Computed values

When LaEuAg2Cu2Ge4 (C222) is calculated with SevenNet-0 (machine-learned potential), the frequency of the lowest Γ-point optical mode (negative values denote imaginary frequencies) is 40.43 cm^-1. When 3C-SiC (F-43m) (under biaxial strain of +2% in the (111) plane) is calculated with AM05, the frequency of the lowest Γ-point optical mode (negative values denote imaginary frequencies) is 748.2 cm^-1, the ε_∞ (isotropic average) is 7.154, the direction-averaged n(0) is 2.675 and the birefringence n_∥ − n_⊥ relative to the optic axis is -0.035. Measurements on unstrained SiC (3C, F-43m) find an electronic permittivity of 6.5 and a refractive index of 2.7 (at 500 nm). Measurements on unstrained SiC (phase not stated) find a size of the birefringence of 0.043 (visible). We ran PET-OMAD-S (machine-learned potential) on Mg2Sc2Pd3Pt9 (Cm) (Cm configuration, 42% heteroatomic pairs) and found that its frequency of the lowest Γ-point optical mode (negative values denote imaginary frequencies) is 85.04 cm^-1. When SrSn2Te3 (P-3m1) is calculated with PET-OMat-S (machine-learned potential), the frequency of the lowest Γ-point optical mode (negative values denote imaginary frequencies) is 33.46 cm^-1.